Calculated properties

## heavily doped AlSb (F-43m) with 3.12% substitution of Sb by Si ([Si] = 5.4×10²⁰ cm⁻³), ordered neutral dopants, r2SCAN+rVV10 lattice parameters of the pristine host, spin-orbit coupling neglected
LAK on r²SCAN geometries results
remark: the same calculation in HSE06 missed its lab check
optical effective mass of the holes: 0.424 m_e
unscreened plasma energy: 1.32 eV

## Ge-substituted GaP (F-43m, P-site dopant fraction 6.25%, dopant concentration 1.5×10²¹ cm⁻³), periodic dopants in charge state q = 0, undoped lattice parameters from r2SCAN, w/o SOC
LAK on r²SCAN geometries results
remark: the same calculation in HSE06 missed its lab check; the mass is rough, as the band is strongly mixed
optical effective mass of the holes: 0.499 m_e
unscreened plasma energy: 2.06 eV

## heavily doped InP (F-43m) with 3.12% substitution of In by Mn ([Mn] = 6.1×10²⁰ cm⁻³), periodic neutral doping, host r2SCAN-rVV10 lattice, site symmetry -43m, without spin-orbit coupling
r2SCAN meta-GGA results
remark: the same calculation in HSE06 missed its lab check; the mass is rough, as the band is strongly mixed
optical effective mass of the holes: 0.577 m_e
unscreened plasma energy: 1.21 eV

## heavily doped BAs (F-43m) with 1.56% substitution of As by Ge ([Ge] = 5.7×10²⁰ cm⁻³), periodic dopants in charge state q = 0, undoped lattice parameters from r2SCAN, w/o SOC
TASK on r²SCAN geometries results
remark: the same calculation in HSE06 missed its lab check
optical effective mass of the holes: 0.298 m_e
unscreened plasma energy: 1.62 eV